DFT-r2SCAN gives Ca2PtAu (space group Amm2) (+1.2% uniaxial strain along [100]) a longest distance from Ca to its first shell of neighbours of 3.074 Å and a mean transverse strain of -0.470 %.